Q: What does r²SCAN-L give for AlGa$_3$N$_2$As$_2$ [P3m1, No. 156]?
A: The DOS within ~0.2 eV of E$_F$ is 0.075 states/eV per atom.

Task: estimate the rVV10 result for ZrMo$_3$S$_6$Te$_2$ [P3m1, No. 156].
Answer: unit-cell parameter a 3.408 Å, length of lattice vector c 25.45 Å, theoretical density 5.363 g/cm3 and ⟨d$_{NN}$⟩ 2.538 Å

Q: What does DFT-LDA give for intermetallic Ti$_2$CuAl$_3$ [R-3m, No. 166] (+0.75% biaxial strain in the (11-20) plane)?
A: The DOS within ~0.2 eV of E$_F$ is 1.022 states/eV per atom and the maximum atom-resolved spin moment is 0.000 μB.

Q: What does r²SCAN give for MgCd$_3$SeTe$_3$ [R3m, No. 160]?
A: The unit-cell parameter a is 4.536 Å, the length of lattice vector c is 44.49 Å, the theoretical density is 5.174 g/cm3 and the ⟨d$_{NN}$⟩ is 2.759 Å.

Q: What does HISS+SOC give for intermetallic ZrCu$_5$ [P6/mmm, No. 191]?
A: The average volume per atom is 14.0 Å3/atom.

Task: estimate the BEEF-vdW result for silver copper gallium selenide (AgCuGa$_2$Se$_4$) [I-42m, No. 121].
Answer: lowest optical-branch frequency at the BZ center (negative for an imaginary mode) 38.65 cm-1

Q: What does HSE12s give for intermetallic CaMgZn [I4mm, No. 107] (remark: doubtful: it relaxed to a cell whose proportions differ from the given one's by over 8%)?
A: The DOS within ~0.2 eV of E$_F$ is 0.353 states/eV per atom and the mean Fermi velocity ⟨v$_F$⟩ is 8.932 10⁵ m/s.

Task: estimate the GGA-PBEsol result for rubidium potassium sulfide (RbKS) [P4/nmm, No. 129].
Answer: E$_f$ -1.04 eV per atom

Task: estimate the r²SCAN+SOC result for yttrium ruthenium gallium carbide (YRu$_2$Ga$_2$C) [P4/mmm, No. 123].
Answer: DOS within ~0.2 eV of E$_F$ 0.477 states/eV per atom

Task: estimate the r²SCAN+D4 result for calcium magnesium sulfide (CaMgS$_2$) [P4/mmm, No. 123] (+3.6% biaxial strain in the (001) plane).
Answer: computed VBM–CBM gap 2.75 eV

Task: estimate the CHGNet 0.3.0 (machine-learned potential) result for intermetallic VFe$_3$ [Pm-3m, No. 221] (+0.5% uniaxial strain along [111]) (remark: without LO-TO splitting).
Answer: ω$_{max}$(Γ) 257 cm-1

Task: estimate the r²SCAN+SOC result for intermetallic PdAg$_3$ [Pm-3m, No. 221].
Answer: E$_f$ -0.07 eV per atom

Q: What does MACE-MPA-0 (machine-learned potential) give for cesium lithium arsenide (CsLi$_2$As) [R-3m, No. 166]?
A: The lowest optical-branch frequency at the BZ center (negative for an imaginary mode) is 41.66 cm-1.

Q: What does LDA+U give for cesium erbium sulfide (CsErS$_2$) [R-3m, No. 166]?
A: The net spin moment is 0.75 μ_B/atom.

Q: What does DSH give for Rb3YBr6 [R-3] (on the lattice of Rb3ScBr6)?
A: The computed min. direct gap is 7.592 eV.

Q: What does r²SCAN+D3(BJ)-ATM give for Rb$_2$AgAsF$_6$ [Fm-3m, No. 225]?
A: The E$_f$ is -2.32 eV per atom.